First-principles data

rev-vdW-DF2 predicts that a 2D sheet of ordered MoS1.5Se0.5 in P21/m (1 layer) has a formation energy of -0.88 eV/atom.

PBEsol predicts that a 2D sheet of hafnium(IV) selenide (HfSe2) has a lattice parameter a of 3.616 angstrom, a mean NN distance of 2.677 angstrom, a height difference Δz between the highest and lowest atoms of 3.353 angstrom and an average distance between Se and its 3 nearest neighbours of 2.677 angstrom.

TPSS predicts that TiSi in Cmmm has a D(E) averaged from about 0.4 eV below to about 0.4 eV above EF of 0.596 states/eV per atom.

vdW-DF predicts that lead incorporated on the indium sublattice (site 2 of 5) in indium aluminum arsenide In5AlAs6 in P1 (1 in 10) (remark: doubtful: it includes the strain energy of another functional's geometry) has a ΔE_sub of 0.96 eV.

PBEsol predicts that mercury incorporated on the gallium sublattice (next to 6 Ga, 2 Hf and 4 Ti) in ordered Hf0.5Ti0.5Ga2 in I-4m2 (1 in 16) has a D(E) averaged from about 0.4 eV below to about 0.4 eV above EF of 0.370 states/eV per atom.

PBE predicts that Co substituting for Al in In2AlSb3 in I-4m2 (1 in 5) has a lattice parameter a of 4.576 angstrom, a unit-cell edge length c of 19.30 angstrom, an average distance from the dopant site to its 4 nearest neighbors of 2.547 angstrom and a volumetric strain based on volume per atom of -1.997 %.

r2SCAN gives MgZn3O4 in Pm-3m a maximum phonon frequency at Γ (simulation cell) of 492.8 cm⁻¹ and a ΔE_mix vs. Fm-3m MgO and Fm-3m ZnO of -3.531 meV/atom.

PBE gives ordered In0.5Al0.5P0.75As0.25 in Pmm2 a crystallographic density Dx of 3.885 g cm⁻³, a mean NN distance of 2.454 angstrom, a lattice parameter a of 4.075 angstrom, a unit-cell edge length b of 8.181 angstrom, a unit-cell edge length c of 5.787 angstrom and an average distance between In and its 4 nearest neighbours of 2.581 angstrom.

PBE predicts that ordered Ta0.25Nb0.75As0.25P0.75 in Cm (remark: doubtful) has a D(E) averaged from about 0.2 eV below to about 0.2 eV above EF of 0.145 states/eV per atom.

RPBE predicts that a 2D sheet of WTeS in C2/m (2 layers) has an EA of 3.43 eV.

PBE gives a neutral native tungsten interstitial in tungsten(IV) selenide (WSe2) in P63/mmc (under -3% of biaxial strain in the (0001) plane, 24-atom cell, Se-rich) (remark: doubtful: it includes the strain energy of another functional's geometry) a formation energy of 6.67 eV.

As measured, SnO2 (P42/mnm) has an electron affinity of 4.8 eV. PBEsol+D3(BJ) predicts that a (100) slab of tin(IV) oxide (SnO2) in I4/m (16.0 Å film) has an EA of 6.32 eV.